Zn₂ZrCu₃ (#164)
functional: SevenNet-0 (machine-learned potential)
remark: doubtful: the cell and its end members may not have kept one structure
energy of mixing from CuZr and CuZn in the Pm-3m structure: -75.82 meV/atom